Task: estimate the r²SCAN ΔSCF on r²SCAN+rVV10 geometries result for a C atom (in C2H3O2; bonded to 3 H and C) of reacted acetic acid (split into C2H3O2 (on Zn) and H (on O)) on hydroxylated wurtzite ZnO(10-10) with 3.0 terminal OH, 3.0 bridging OH and 3.0 H<sub>2</sub>O per nm² (surface coverage 0.75 nm⁻²) (remark: other products may be lower).
Answer: C 1s BE (vs. E<sub>vac</sub> of the adsorbate-free surface, one-point calibration to experiment) 290.16 eV

Q: What does RPBE ΔSCF on r²SCAN+rVV10 geometries give for a C atom (bonded to 2 H, C and Ru, and to Ru of the surface) of intact adsorbed (2,4-dimethylpentadienyl)(ethylcyclopentadienyl)ruthenium on clean (110)-oriented RuAl surface (surface coverage 1.00 nm⁻²) (remark: its lab check passed, but had no case like this; partly dissociated, with a bond stretched by over 18%)?
A: The E<sub>B</sub>(C 1s) (E<sub>F</sub> = 0, calibrated to one experimental line) is 284.27 eV.

Task: estimate the PBEsol ΔSCF on r²SCAN+rVV10 geometries result for a C atom (bonded to 3 H and C; one of 6 alike) of intact adsorbed SiH2(NHtBu)2 on clean C54-TiSi<sub>2</sub>(001) (surface coverage 0.64 nm⁻²) (remark: its lab check passed, but had no case like this; the thin slab distorts; the surface is metastable, as it has a lower form; at best metastable, as a reacted form is lower; the hole is probably overscreened in this small cell).
Answer: E<sub>B</sub>(C 1s) (E<sub>F</sub> = 0, calibrated to one experimental line) 285.37 eV

Q: What does PBEsol ΔSCF on r²SCAN+rVV10 geometries give for a C atom (in C4H10AlO4; bonded to 3 H and Al) of the adsorbed product of the step O-AlMe(OiPr)* + O3 → O-AlMe(OCMe2-OOOH)* (earlier: AlMe2(OiPr) monomer binds at O-H and loses Me as CH4) on hydroxylated α-Al<sub>2</sub>O<sub>3</sub>(0001) surface with 15.3 bridging OH groups per nm² (surface coverage 0.73 nm⁻²) (remark: its lab check passed, but had no case like this; the product may have lower forms)?
A: The C 1s BE (vs. E<sub>vac</sub> of the adsorbate-free surface, one-point calibration to experiment) is 287.43 eV.

Q: What does PBEsol ΔSCF on r²SCAN+rVV10 geometries give for a C atom (bonded to H, C and S, and to Ge of the surface; one of 2 alike) of intact adsorbed thiophene on bare Ge(100), with buckled dimers (p(2×2)) (coverage 0.78 per nm²) (remark: its lab check passed, but had no case like this)?
A: The C 1s BE (vs. E<sub>vac</sub> of the adsorbate-free surface, one-point calibration to experiment) is 289.58 eV.

Task: estimate the RPBE ΔSCF on r²SCAN+rVV10 geometries result for a C atom (bonded to 2 H and 2 C; one of 2 alike) of intact adsorbed BuNH2 on bare Co(0001) (coverage 1.19 per nm²) (remark: its lab check passed, but had no case like this; the hole is probably overscreened in this small cell).
Answer: E<sub>B</sub>(C 1s) (E<sub>F</sub> = 0, calibrated to one experimental line) 285.04 eV

Task: estimate the RPBE ΔSCF on r²SCAN+rVV10 geometries result for a C atom (bonded to O and Ni, and to Cu of the surface; one of 3 alike) of intact adsorbed Ni(CO)4 on bare Cu(111) (coverage 1.14 per nm²) (remark: its lab check passed, but had no case like this).
Answer: E<sub>B</sub>(C 1s) (E<sub>F</sub> = 0, calibrated to one experimental line) 285.87 eV

Q: What does PBEsol ΔSCF on r²SCAN+rVV10 geometries give for a C atom (in C12H29N3Ta; bonded to 2 H, N and C; one of 4 alike) of the adsorbed product of the step O-H* + Ta(NtBu)(NEt2)3 → O-Ta(NtBu)(NEt2)2* + HNEt2 on hydroxylated (-111) surface of monoclinic ZrO<sub>2</sub> with 4.5 bridging OH groups per nm² (surface coverage 0.75 nm⁻²) (remark: its lab check passed, but had no case like this; the product may have lower forms)?
A: The C 1s BE (vs. E<sub>vac</sub> of the adsorbate-free surface, one-point calibration to experiment) is 290.11 eV.

Q: What does r²SCAN ΔSCF on r²SCAN+rVV10 geometries give for a C atom (bonded to 3 H and C) of intact adsorbed Si(nPr)Cl3 on hydroxylated (001) face of anatase-phase TiO<sub>2</sub> bearing 4.7 terminal OH groups per square nanometer (surface coverage 0.78 nm⁻²) (remark: its lab check passed, but had no case like this; the real surface's full reconstruction is left out)?
A: The C 1s BE (vs. E<sub>vac</sub> of the adsorbate-free surface, one-point calibration to experiment) is 289.78 eV.

Task: estimate the r²SCAN ΔSCF on r²SCAN+rVV10 geometries result for a C atom (in C12H33HfN4; bonded to 3 H and C; one of 4 alike) of reacted Hf(NEtMe)4 (turned into C12H33HfN4 (with H from the slab, on O)) on (0001)-oriented β-Si<sub>3</sub>N<sub>4</sub> with surface concentrations of 6.0 × 10¹⁴ OH/cm² and 6.0 × 10¹⁴ NH/cm² (surface coverage 0.67 nm⁻²) (remark: its lab check passed, but had no case like this; the surface is metastable, as it has a lower form; other products may be lower).
Answer: C 1s BE (vs. E<sub>vac</sub> of the adsorbate-free surface, one-point calibration to experiment) 290.40 eV

Task: estimate the r²SCAN ΔSCF on r²SCAN+rVV10 geometries result for a C atom (in C3H6O2; bonded to 2 H and 2 C) of reacted EtCOOH (turned into C4H9O2 (with CH3 from the slab, on Si)) on amorphous SiO<sub>2</sub> (OSiMe3: 2.1 nm⁻², OH: 2.1 nm⁻²) (surface coverage 0.69 nm⁻²) (remark: its lab check passed, but had no case like this; one small patch, and a learned potential made the glass; the surface is metastable, as it has a lower form; other products may be lower).
Answer: C 1s BE (vs. E<sub>vac</sub> of the adsorbate-free surface, one-point calibration to experiment) 289.58 eV

Task: estimate the RPBE ΔSCF on r²SCAN+rVV10 geometries result for a C atom (bonded to H, 2 C and Pt, and to W of the surface) of intact adsorbed Pt(MeCp)Me3 on clean W(110) (surface coverage 0.88 nm⁻²) (remark: its lab check passed, but had no case like this; partly dissociated, with a bond stretched by over 18%; at best metastable, as a reacted form is lower).
Answer: E<sub>B</sub>(C 1s) (E<sub>F</sub> = 0, calibrated to one experimental line) 284.19 eV

Q: What does PBEsol ΔSCF on r²SCAN+rVV10 geometries give for a C atom (bonded to 2 H, N and C; one of 6 alike) of intact adsorbed Ta(NtBu)(NEt2)3 on clean Ir(111) (surface coverage 0.63 nm⁻²) (remark: its lab check passed, but had no case like this)?
A: The E<sub>B</sub>(C 1s) (E<sub>F</sub> = 0, calibrated to one experimental line) is 284.87 eV.

Q: What does r²SCAN ΔSCF on r²SCAN+rVV10 geometries give for a C atom (bonded to 2 H, N and C; one of 4 alike) of intact adsorbed Hf(NEtMe)4 on bare MgO(100) (coverage 0.71 per nm²) (remark: its lab check passed, but had no case like this)?
A: The C 1s BE (vs. E<sub>vac</sub> of the adsorbate-free surface, one-point calibration to experiment) is 290.10 eV.

Q: What does r²SCAN ΔSCF on r²SCAN+rVV10 geometries give for a C atom (bonded to 2 H, C and Zn) of intact adsorbed ZnEt2 on clean monoclinic HfO<sub>2</sub>(001) surface (surface coverage 0.95 nm⁻²) (remark: its lab check passed, but had no case like this; the surface is metastable, as it has a lower form)?
A: The C 1s BE (vs. E<sub>vac</sub> of the adsorbate-free surface, one-point calibration to experiment) is 289.15 eV.

Task: estimate the r²SCAN ΔSCF on r²SCAN+rVV10 geometries result for a C atom (in C5H16NSi, which has no bond to the surface; bonded to 3 H and N; one of 2 alike) of reacted SiMe3(NMe2) (turned into C5H16NSi (with H from the slab, with no bond to the surface)) on GaAs(100)-(2×2), ending in As dimers with one H each (surface coverage 0.78 nm⁻²) (remark: its lab check passed, but had no case like this; other products may be lower).
Answer: C 1s BE (vs. E<sub>vac</sub> of the adsorbate-free surface, one-point calibration to experiment) 291.77 eV